Calculations on cubic SnTiO<sub>3</sub> (Pm-3m) with DFT (PBE) yield an atomic volume of 12.3 A^3/atom. With DFT (PBE), we obtain for monoclinic Ta<sub>3</sub>WC<sub>2</sub>N<sub>2</sub> (Cm) a lattice parameter a of 12.61 Å, a unit-cell edge length b of 2.971 Å, a unit cell dimension c of 5.149 Å, a density of 14.68 g/cm³, an average nearest-neighbor distance of 2.218 Å and a β (conventional cell) of 114.0 degrees.